α-cristobalite SiO2(101) with 4.9 single silanols per nm², band of the bend of OH bonded to Hf and Si (mixed with the Si-O stretch of OH bonded to Si; bend of OH bonded to Si; the higher in wavenumber of 2 such; 2 modes per cell) at the reacting site before the step Hf-O-H* + ZnEt2 → Hf-O-ZnEt* + C2H6 (earlier: HfCl4 binds at O-H and loses Cl as HCl, then H2O replaces the grafted group's Cl with OH, releasing HCl (three times)), 1.6 nm² cell; PBEsol (remark: not checked against measurements; rough, from few k-points); infrared intensity per cell, sum of the two in-plane polarizations: 430 km/mol
hydroxylated monoclinic HfO<sub>2</sub>(001) slab carrying 7.6 bridging OH groups per square nanometer, band of the bend of OH bonded to two Hf (mixed with the antisymmetric Hf-O stretch of O bonded to three Hf; the 3rd highest in wavenumber of 4 such; 2 modes per cell) at the reacting site after the step O-H* + O-HfCl3* → (O)2HfCl2* + HCl (earlier: HfCl4 binds at O-H and loses Cl as HCl; one surface proton had also moved), lateral cell size 1.1 nm²; rev-vdW-DF2 (remark: not checked against measurements; the product may have lower forms); out-of-plane IR intensity per cell: 37 km/mol